formula  case  theory  remark  isotropic ²⁷Al hyperfine coupling a [MHz]  axial ²⁷Al hyperfine coupling b (A∥ = a + 2b) [MHz]
sapphire (Al2O3)  Hf-Mg pair (HfAl–MgAl), charge -1, spin 1/2, about C3 symmetry, nucleus: Al with 6 O at 1.85 to 1.98 Å, 5.07 Å from the atom with the most spin, mean of 3 alike  PBEsol on HSE06 geometries  the isotropic part lacks core polarization  15.7  0.30
wurtzite AlN  Sc-N pair (Sc_Al–N_i), charge +1, spin 1, about Cs symmetry, nucleus: Al with 4 N at 1.86 to 1.90 Å, 4.34 Å from the atom with the most spin, mean of 2 alike  DD-PBE0 on HSE06 geometries  the isotropic part lacks core polarization  3.30  0.53